Computed values

| formula | case | functional | remark | adsorbate-modified work function [eV] |
|---|---|---|---|---|
| bare Al(111) surface | intact adsorbed CO2, adsorbate coverage of 0.91 per nm² | r2SCAN on r2SCAN+rVV10 geometries | at best metastable, as a reacted form is lower | 4.43 |